First-principles data

With r²SCAN+rVV10, we obtain for N2O on the fluorinated (111) surface of bixbyite In2O3 carrying 10.1 F atoms per nm² (non-dissociative adsorption, θ = 0.56 nm⁻²) (remark: one of several forms of this termination) a shortest O(adsorbate)-In(surface) bond length of 2.46 Å, a largest change in N-O bond length on adsorption of 0.016 Å and a largest Δd(N-N) on adsorption of -0.008 Å.